Formula  Symmetry  System  Functional  Remark  Result
InGaZnO₄ in the amorphous state  -  O atom (bonded to 1 In, 1 Ga and 2 Zn; 3.93 Å from the defect) at an O vacancy (charge 0; the missing O was bonded to 1 In and 2 Ga; nearest metals Ga at 1.9 Å, In at 2.2 Å, Ga at 3.0 Å, In at 3.0 Å and Zn at 3.5 Å)  LAK on r2SCAN geometries  such values missed their lab check; a learned potential made the glass; includes a lasting rearrangement of the glass  ¹⁷O quadrupolar coupling constant C_Q -2.08 MHz
clean (0001) surface of ruthenium  -  HfCl4 adsorbed on a full inhibitor layer of C6H6 (bound by C6H6 → C6H6*; 2.5 per nm²), less one molecule per cell,, in-plane cell area 1.57 nm²  r2SCAN+rVV10  not checked against measurements; the inhibitors move aside, over an unknown barrier  energy of molecular adsorption, with negative values meaning bound -2.80 eV
zinc-blende GaP  F-43m  B migration by the interstitial mechanism, path: the lowest for long-range travel, charge +1  PBEsol  not checked against measurements  migration energy 0.64 eV; activation volume for migration (positive when the barrier increases with pressure) -3.9 Å³; strain derivative of the migration barrier for biaxial strain in the (001) plane (tensile positive), minimum over orientations -7 meV/%; rate of change of the diffusion barrier with equibiaxial tensile strain in the (001) plane, highest value over orientations 83 meV/%; min. dE_m/dε over orientations (uniaxial stress ∥ [110], tensile ε > 0) -4 meV/%; (∂Em/∂ε)_max over orientations, uniaxial stress along [110], tension positive 62 meV/%
gas-phase dissociative electron attachment e⁻ + FeCp(SiH3)(CO) → Fe(SiH3)(CO) + Cp⁻  -  -  r2SCAN-D4//ωB97X-D3(BJ)  not checked against measurements  thermodynamic threshold (T = 0 K) 1.79 eV
low-cristobalite SiO₂(101) surface with 4.9 F per 100 Å²  -  etch step (*O)SiF3 + CF4(g) → *OCF3 + SiF4(g) (CF4 breaking the last Si-O back bond; once the site has reacted with 2 HF), A_cell = 1.63 nm²  HSE06-D3(BJ)//r2SCAN+rVV10  -  lowest unoccupied orbital energy ε_LUMO of the slab relative to E_vac (post-step, any volatile product removed) -1.98 eV
borosilicate glass with four B to 15 Si (modelled as Si30B8O72)  -  one H2 molecule  transition-state theory on r2SCAN on r2SCAN+rVV10 geometries  not checked against measurements; the glass is a bond-switching model; uncertain by an order of magnitude or more; a real film may be far more permeable; in some cells one of the path's saddles is unconfirmed, so the barrier may be too low  log10 permeability in mol/(m s Pa) at 25 °C (dilute-gas limit, median of 5 cells) -21.6; log10 permeability in mol/(m s Pa) at 200 °C (dilute-gas limit, median of 5 cells) -18.4; log10 permeability in mol/(m s Pa) at 400 °C (dilute-gas limit, median of 5 cells) -16.8; log10 permeability in mol/(m s Pa) at 900 °C (dilute-gas limit, median of 5 cells) -15.0
hydroxylated α-Al2O3(0001), with 15.3 bridging OH per nm²  -  reaction O-H* + O-BCl2* → (O)2BCl* + HCl (later ligand exchange; following O-H* + BCl3 → O-BCl2* + HCl; the grafted B is bonded to one O of the surface), 1.37 nm² cell  transition-state theory on RPBE//r2SCAN+rVV10  r2SCAN+rVV10 missed its lab check on barriers  log10 of the rate constant in s⁻¹ at 100 °C 5.9; log10 of the rate constant in s⁻¹ at 200 °C 7.2; log10 of the rate constant in s⁻¹ at 300 °C 8.1; log10 of the rate constant in s⁻¹ at 400 °C 8.8
lutetium-doped wurtzite Al₀.₈₃Sc₀.₁₇N (8.33% of cation sites)  -  relaxed lattice parameters and positions (zero stress), one Al₃₆Sc₈Lu₄N₄₈ SQS, no configurational averaging  PBEsol  the same calculation in r2SCAN+rVV10 missed its lab check  k_t² 17.0 %
lanthanum-doped wurtzite GaN (33.3% of cation sites)  -  (0001) growth plane, +1% biaxial strain, one quasi-random Ga₃₂La₁₆N₄₈ simulation cell, free of domain walls  LDA  not checked against measurements  piezoelectric stress constant e33 1.48 C/m²; piezoelectric stress constant e31 -1.01 C/m²; piezoelectric stress constant e15 -0.76 C/m²; effective piezoelectric stress coefficient e31,f of a clamped film -1.79 C/m²
A15 Mo₃Ga  Pm3̄n, cubic  DFT-r2SCAN optimised crystal structure  LAK  -  ⟨vF⟩ 5.27 ×10⁵ m/s
the Zr vacancy on Si-terminated C49 ZrSi2(021)  -  ideal cut  r2SCAN  not checked against measurements; its lowest form is Si vacancy plus Si on Zr's site; a lower path may exist; a lower form of the defect may exist; another, rearranged cut of this plane is lower; this ideal face wouldn't be stable in equilibrium  imaginary frequency of the transition state across [100] (absolute value) 2.4 THz
β-Si₃N₄  P6₃/m, hexagonal  Si-site B next to Si-site B, charge -1, spin 1/2, about Cs symmetry, nucleus: Si with 4 N at 1.73 to 1.76 Å, 3.28 Å from the atom with the most spin, mean of 4 alike  DD-PBE0 on HSE06 geometries  the isotropic part lacks core polarization  ²⁹Si isotropic hyperfine coupling constant 2.72 MHz; A_dip(²⁹Si) (A∥ = A_iso + 2A_dip) -0.55 MHz
bare TiN(100) slab  -  reaction Ru(tmm)(CO)3 → Ru(tmm)(CO)2* + CO* (Ru(tmm)(CO)3 = tricarbonyl(trimethylenemethane)ruthenium) at a full inhibitor layer of HCOOH (bound by HCOOH → CHO2* + ½ H2; 5.6 per nm²), surface cell area 1.78 nm², p = 10 Pa  transition-state theory on rev-vdW-DF2//r2SCAN+rVV10  not checked against measurements; a product has no bond to the surface, and might desorb; no saddle was found; the product can fall back, so it assumes a further step that takes 1 s; the products lie above the transition state; with estimated vibrations  log10 of the net turnover frequency in s⁻¹ at 150 °C, neglecting competing reactions -29.3; log10 of the net turnover frequency in s⁻¹ at 250 °C, neglecting competing reactions -26.3; log10 of the net turnover frequency in s⁻¹ at 350 °C, neglecting competing reactions -24.2
stepped Rh(211) with one Rh atom at a depth of 2.2 Å replaced by Cu  -  -  rev-vdW-DF2  this method missed its lab check on pure metals  ΔE_sub (Cu from Cu(s), Rh to Rh(s)) 0.13 eV; segregation energy ΔE_seg referenced to a like site 4.5 Å beneath the surface (negative values favour this site) -0.29 eV
free-standing (101) slab of polar orthorhombic (Pca21) HfO₂ with 4 cation layers  -  polarized along c, with OH⁻ and H⁺ bound to the positive and negative surfaces respectively, each at a coverage of 1 per 36 Å²  r2SCAN+rVV10  not checked against measurements  cation interlayer distance d_1,2, counted from the positive polar face 1.596 Å; cation interlayer distance d_2,3, counted from the positive polar face 1.946 Å; cation interlayer distance d_3,4, counted from the positive polar face 1.584 Å
gaseous MnH(CO)5⁻  -  doublet, anion of: pentacarbonylhydridomanganese  ωB97X-D3(BJ)  -  largest ∠C–Mn–H 175 °